r2SCAN predicts that Ti8Os4Ir8Ge3Si5 [R3m] has a shear modulus of elasticity of 111 GPa and an elastic modulus (E) of 287 GPa.
the study of a defect (r²SCAN, against HSE06's band edges) gives interstitial Cu in Al3BN4 [Pmn21] a mid-gap defect formation energy in the most favourable chemical-potential limit of 6.48 eV and a mid-gap formation enthalpy ΔHf of the Cu interstitial (Δμ_Cu = 0 relative to the element) of 6.48 eV.
r2SCAN gives ordered BeSn0.5Si0.5As2 [Pc, No. 7] a ΔEf of -0.24 eV/atom.
derived from HSE06, and from the study of self-trapping (r²SCAN, with the carrier's self-interaction removed), with any spin-orbit correction predicts that Na23AuSi12O36 [P1, No. 1] has a calculated band gap (including any spin-orbit correction) minus the self-trapped hole level depth of 2.86 eV.
an optimally tuned hybrid with spin-orbit coupling predicts that Hg2CdZnS4 [P2] has a calculated band gap Eg of 1.50 eV.
r2SCAN gives LiZr3Rh2N [Fd-3m, No. 227] a ΔEf of -0.99 eV/atom.
r²SCAN+rVV10 gives Bi23MoSbAs7Te24 [Cm] a ΔEf of -0.12 eV/atom.
r2SCAN predicts that the (11-2) surface of Tm3AlO6 [P21/c] has a γ_surf of 1.38 J/m².
r2SCAN predicts that Li4CaMo3O12 [P2/c, No. 13] has a ΔEf of -2.40 eV/atom.
r2SCAN gives a dilute Cu solute in Zr4Ta9C11 [P-1] a copper heat of solution of 2.99 eV, a solution enthalpy ΔH_sol of Cu at the solid solubility limit of 2.99 eV, a V(cell with one Cu solute) − V(pristine cell) of 7.7 Å3 and a heat of solution at saturation minus that from the element of 0.00 eV.
r²SCAN+U gives Li3Zn2FeO6 [C2/m, No. 12] a ΔEf of -1.74 eV/atom.
r²SCAN+rVV10 gives HfCl4 [P2/c, No. 13] a magnetic moment of 0.00 μB per atom.
r2SCAN predicts that NaHf3TaC3Se2 [R3m, No. 160] has a ΔEf of -1.12 eV/atom.
PBEsol predicts that Tl2Sc6Sb3Te6 [P-31m, No. 162] has a B0 of 38 GPa.
r²SCAN+rVV10 gives SrMgSbCl [P4/nmm, No. 129] a magnetic moment of 0.00 μB per atom.
r²SCAN+rVV10 predicts that the (11-20) surface plane of RaB2O4 [R3c, No. 161] has a γ_surf of 0.85 J/m².